DFT results

* TiIrCu (Cmcm), at the lattice parameters of ZrIrCu: GGA-PBEsol DOS near E_F (about ±0.2 eV) 0.778 states/eV per atom
* In₆AlN₆Sb (R3m): LDA calculated energy band gap 0.00 eV